With AM05, we obtain for Al2As2In3P3 (space group Cm, no. 8) a volume of 25 Å³ per atom.